DFT results

dichromium boride (Cr2B) (space group I4/mcm, tetragonal), O substituting for B, x_O = 25% / r²SCAN / lattice constant a 4.978 Å / c-axis length 4.478 Å / ⟨dNN⟩ (dopant site, 10-fold coordination) 2.160 Å / ΔV_atom/V_atom 0.193 %
KGaPo2 (space group I4/mcm, tetragonal), (101) surface, 8.2 Å slab / HISS / calculated smallest valence-to-conduction band gap at the same k-point 2.071 eV
Ti2Cr2CuTe8 (space group Imm2, orthorhombic) / r²SCAN / net magnetization 0.45 μ_B/atom
Co2PdNi (space group P-6m2, hexagonal) / r²SCAN / lowest optical-branch frequency at the BZ center (negative for an imaginary mode) 79.47 cm⁻¹
BaPt4Si4 (space group I4/m, tetragonal), (001) surface, 6.9 Å slab / r²SCAN / DOS within ~0.2 eV of EF 0.427 states/eV per atom
Li2PbGeS3Se (space group Cm, monoclinic) / LDA (remark: doubtful) / mh* (harmonic average over directions) 0.689 m_e
K2MnHgCl6 (space group P-1, triclinic), (110) surface, 14.4 Å slab / HSE06 (remark: not the ground state) / ionization potential 7.61 eV
cadmium dibromide (CdBr2) (space group R-3m, rhombohedral), free-standing 2D crystal, 3 ML / rVV10 / electron effective mass 0.27 m_e
Ta2CrMn3 (space group R-3m, rhombohedral), Zn substituting for Mn, x_Zn = 16.7% / r²SCAN (remark: doubtful) / lattice constant a 4.984 Å / c-axis length 11.71 Å / ⟨dNN⟩ (dopant site, 6-fold coordination) 2.498 Å / ΔV_atom/V_atom 1.144 %
Sc3In2AlN6 (space group Amm2), Pb substituting for In (site 2 of 2), 25% Pb / PBE0 / calculated width of the largest electronic gap close to EF 1.570 eV / calculated energy separation between the highest filled and lowest empty states 0.000 eV
1T-titanium disulphide / r2SCAN+D3(BJ)+SOC / calculated energy separation between the highest filled and lowest empty states 0.086 eV
Hf4ZnGa (space group P4/mcc, tetragonal), Cd substituting for Ga, 1 of 4 replaced / vdW-DF3-opt1 (remark: doubtful: it includes the strain energy of another functional's geometry) / substitutional energy 1.82 eV